Simulation summary

perovskite bismuth indate in Pna2₁ | r2SCAN shifted to the HSE06 gap with spin–orbit coupling | photon energy at which the direct absorption coefficient reaches 1 μm⁻¹ 3.86 eV | calculated absorption onset relative to the band gap 0.09 eV | photon energy at which the direct absorption coefficient reaches 10 μm⁻¹ 3.94 eV | linear absorption coefficient (direct transitions, 589 nm) 0.00 per μm | ideal solar cell efficiency for a 0.5 μm thick absorber with direct absorption only 0.1 %
hexagonal Sr₂PtGa₃ in P6₃/mmc | r²SCAN | absorption cross section per unit volume of a small sphere in water from 400 to 700 nm 17 μm²/μm³ | absorption cross section per unit volume of a small sphere in water from 700 to 1350 nm 5.8 μm²/μm³
Np2Ti2O5S2 in I4/mmm | r²SCAN | electric field gradient Vzz at Ti 2.50 ×10²¹ V/m² | quadrupole asymmetry parameter for titanium 0.03 | magnitude of the Ti quadrupole coupling constant 14.9 MHz | highest Ti NQR frequency 3.20 MHz | electric field gradient Vzz at S 0.93 ×10²¹ V/m² | quadrupole asymmetry parameter for sulfur 0.08
monoclinic sodium orthoantimonate in P2/c | r²SCAN | conduction-band effective mass 0.41 m_e
Zr6RuCl15 in Im-3m | r2SCAN+rVV10 | mean net atomic charge of Zr from Bader analysis 2.07 e | mean net atomic charge of Ru from Bader analysis -2.22 e | mean net atomic charge of Cl from Bader analysis -0.68 e
tetragonal Ir₄Zn₂SnGe in P4/mmm | r²SCAN | imaginary part of the interband dielectric function at 3 eV 12 | imaginary part of the interband dielectric function at 5 eV 7.9
orthorhombic RbLaBeSe₃ in Cmcm | r2SCAN+rVV10 | electric field gradient Vzz at Rb -1.39 ×10²¹ V/m² | quadrupole asymmetry parameter for rubidium 0.88 | magnitude of the Rb quadrupole coupling constant 4.49 MHz | highest Rb NQR frequency 2.52 MHz | electric field gradient Vzz at La 8.37 ×10²¹ V/m² | quadrupole asymmetry parameter for lanthanum 0.49
tetragonal BaY₂Zn₃ in P4/mmm | r²SCAN | G 25.7 GPa | elastic modulus 65.0 GPa | Poisson's ratio (μ) 0.27 | density 5.52 g/cm³ | hydrostatic bulk modulus 46.2 GPa | elastic anisotropy index Aᵁ 0.48
triclinic NaCuCl₃ in P1̄ | r2SCAN+U+rVV10 | electric field gradient Vzz at Na 0.46 ×10²¹ V/m² | quadrupole asymmetry parameter for sodium 0.44 | magnitude of the Na quadrupole coupling constant 1.16 MHz | highest Na NQR frequency 0.598 MHz | electric field gradient Vzz at Cu -12.7 ×10²¹ V/m² | quadrupole asymmetry parameter for copper 0.01
monoclinic CuHgZnF₆ in C2/c | r2SCAN+U | energy above the convex hull 26 meV atom⁻¹ | density 6.14 g/cm³ | formation energy per atom including spin-orbit coupling -2.005 eV atom⁻¹
orthorhombic FePd₅Pt₆ in Cmmm | r²SCAN | Fe 3d PDOS per atom integrated over occupied states 6.3 | occupied Fe 3d band center relative to the Fermi level -4.03 eV | Pd 4d PDOS per atom integrated over occupied states 9.2 | occupied Pd 4d band center relative to the Fermi level -2.90 eV | Pt 5d PDOS per atom integrated over occupied states 9.0 | occupied Pt 5d band center relative to the Fermi level -3.21 eV
monoclinic Nb₂NiRh₂ in C2/m | r²SCAN | mean Bader atomic volume of niobium 13.5 Å3 | mean Bader atomic volume of nickel 12.9 Å3 | mean Bader atomic volume of rhodium 17.1 Å3
BaCu3O4 in Cmmm | r²SCAN | mean net atomic charge of Ba from Bader analysis 1.59 e | mean net atomic charge of Cu from Bader analysis 1.07 e | mean net atomic charge of O from Bader analysis -1.20 e
CaHfPt2 in P4/mmm | r²SCAN | G 43.1 GPa | elastic modulus 114 GPa | Poisson's ratio (μ) 0.32 | density 12.6 g/cm³ | hydrostatic bulk modulus 107 GPa | elastic anisotropy index Aᵁ 0.14
orthorhombic Sr₆RhPt in Amm2 | r2SCAN+rVV10 | G 12.0 GPa | elastic modulus 30.4 GPa | Poisson's ratio (μ) 0.27 | density 4.62 g/cm³ | hydrostatic bulk modulus 20.7 GPa | elastic anisotropy index Aᵁ 0.42
orthorhombic Pd₂Pt₈Al in Immm | r²SCAN | electronic DOS at the Fermi energy 0.84 per eV per atom
monoclinic Ag₃Ni₃PtO₈ in C2/m | r2SCAN+U | mean net atomic charge of Ag from Bader analysis 0.61 e | mean net atomic charge of Ni from Bader analysis 1.42 e | mean net atomic charge of Pt from Bader analysis 1.68 e | mean net atomic charge of O from Bader analysis -0.97 e
monoclinic Ru₂Ir in C2/m | r²SCAN | real part ε1 of the complex permittivity for 633 nm light 7.0 | imaginary part of the dielectric constant at a wavelength of 633 nm 43
trigonal K₆Hg₃F₁₄ in P3 | r²SCAN | volume 19.4 A^3/atom
orthorhombic Bi₂SnTe₄ in Cmcm | r2SCAN+rVV10 | Te 5s PDOS per atom integrated over occupied states 1.8 | DOS-weighted average of E − E_VBM over occupied Te 5s states -10.66 eV | Te 5p PDOS per atom integrated over occupied states 4.4 | DOS-weighted average of E − E_VBM over occupied Te 5p states -2.11 eV
tetragonal Na₂MgB₄N₄H₂₀ in I4₁/a | r²SCAN | m*_DOS (electrons) 1.3 m_e | effective DOS Nc (T = 300 K) 3.6e+19 per cm³ | energy separation between the two lowest conduction bands 0.71 eV | hole effective mass mp* 7.0 m_e | valence band DOS mass 15 m_e | Nv at 300 K 1.4e+21 per cm³
orthorhombic Ba₂Ag₃Al₅ in Ibam | r²SCAN | absorption cross section per unit volume of a small sphere in water from 400 to 700 nm 21 μm²/μm³ | absorption cross section per unit volume of a small sphere in water from 700 to 1350 nm 5.6 μm²/μm³
orthorhombic NiPt₃ in Cmmm | r²SCAN | imaginary part of the interband dielectric function at 0.5 eV 135 | imaginary part of the interband dielectric function at 0.75 eV 71 | imaginary part of the interband dielectric function at 1 eV 46 | imaginary part of the interband dielectric function at 1.25 eV 39 | imaginary part of the interband dielectric function at 1.5 eV 31 | imaginary part of the interband dielectric function at 2 eV 21
Tl3La3ZrS8 in R-3m | r2SCAN+rVV10 | m*_DOS (electrons) 1.1 m_e | effective DOS Nc (T = 300 K) 3e+19 per cm³ | energy separation between the two lowest conduction bands 0.40 eV | hole effective mass mp* 0.53 m_e | valence band DOS mass 0.58 m_e | Nv at 300 K 1.1e+19 per cm³